Computed values

compound & space group & theory & remark & E$_{mix}$ (ref. TiMn$_4$Al and TiMn$_4$Ga, both F$\bar{4}$3m) [meV/atom] \\
\hline
cubic Al1 Ga3 Mn16 Ti4 & P$\bar{4}$3m, cubic & PET-OMat-S (machine-learned potential) & doubtful: the cell and its end members may not have kept one structure & -0.486 \\